Computed values

According to HSE06, an interstitial nickel atom in 3C-SiC (remark: a lower state may be missing; this method missed its lab check on levels) has a 0–0 transition energy for electron capture starting from charge state +1 of 1.57 eV, a Franck-Condon shift d<sub>FC</sub> for capture of an electron by a center of charge +1 of 0.33 eV, an average phonon energy for electron capture in charge state +1 of 94 meV, a lower bound on the HR factor for electron capture at charge +1 of 3.5, a classical NMP barrier (e⁻ capture, initial charge state +1) of 1.16 eV and a luminescence peak if a centre of charge +1 captures an electron radiatively of 1.24 eV.